polar orthorhombic (Pca21) HfO2 with Si on 6.25% of the cation sites and Sn on 6.25% of the cation sites, stress-free, one quasi-random Hf28Si2Sn2O64 cell, uniform polarization reversal through the tetragonal structure / r2SCAN meta-GGA (remark: not checked against measurements; the polar phase is strongly distorted; the tetragonal structure is distorted) / transition-state energy for polarization switching, relative to the initial polar state 19.4 meV per formula unit / relative energy of the reversed state (initial state = 0, dopants not redistributed) 17.2 meV per formula unit / ferroelectric polarization P_s along c, half of the total reversal 2P_s 27.1 μC/cm²
Pca2₁ Hf0.75Zr0.25O2 with 6.25% Ca on cation sites, compensated by vacancies on 3.12% of O sites, stress-free, one quasi-random Hf23Zr7Ca2O62 cell, uniform polarization reversal through the tetragonal structure / HSE06 on r2SCAN+rVV10 geometries (remark: not checked against measurements; the tetragonal structure is distorted) / transition-state energy for polarization switching, relative to the initial polar state 48.2 meV per formula unit
Pca2₁ HfO2 with 12.5% Ho on cation sites, compensated by vacancies on 3.12% of O sites, stress-free, one quasi-random Hf28Ho4O62 cell, uniform polarization reversal through the tetragonal structure / r2SCAN+rVV10 (remark: not checked against measurements) / transition-state energy for polarization switching, relative to the initial polar state 40.4 meV per formula unit / relative energy of the reversed state (initial state = 0, dopants not redistributed) 36.0 meV per formula unit / ferroelectric polarization P_s along c, half of the total reversal 2P_s 37.7 μC/cm²
wurtzite AlN alloyed with Ca and Hf at 8.33% and 8.33% of the cation sites, respectively, (0001) film at +1% biaxial strain, one quasi-random Al40Ca4Hf4N48 cell, uniform polarization reversal through the layered hexagonal structure / DFT (PBEsol) (remark: not checked against measurements) / transition-state energy for polarization switching, relative to the initial polar state 256.9 meV per formula unit / relative energy of the reversed state (initial state = 0, dopants not redistributed) 13.4 meV per formula unit / ferroelectric polarization P_s along c, half of the total reversal 2P_s 115.8 μC/cm²